Task: estimate the DFT-HSE06 result for orthorhombic In₃AlAs₃Sb in Amm2.
Answer: calculated band gap 0.61 eV